Calculated properties

r²SCAN gives AlGa (Amm2, #38) (superlattice, 1/1 stacking) a mean Al–neighbor distance (8 nearest neighbors) of 2.771 Å.